First-principles data

Formula; Symmetry; Case; Theory; Volume [Å³/atom]
ordered Rb₀.₅K₂.₅P; P3m1, trigonal; biaxially strained by +1.5% in the (0001) plane; r²SCAN; 36.8
InSc₂YN; P4/mmm, tetragonal; -; PET-MAD-S 1.6 (machine-learned potential); 19.4
InHfSe; P4/nmm, tetragonal; -; HSEsol+SOC; 20.7
Al₄ScY; F-43m, cubic; -; DFT-LDA; 18.1